First-principles data

Task: estimate the r2SCAN+rVV10 result for a Cr-on-Al substitution (Cr_{Al}) in ordered Ga₀.₅Al₀.₅Sb [P4̄m2] (alloy with ordered site occupancies).
Answer: d_min(Cr–Sb), q = 0 2.64 Å, displacement of Cr from the lattice site in charge state 0 0.08 Å, d_min(Cr–Sb), q = -1 2.65 Å, displacement of Cr from the lattice site in charge state -1 0.04 Å, d_min(Cr–Sb), q = -2 2.65 Å and displacement of Cr from the lattice site in charge state -2 0.01 Å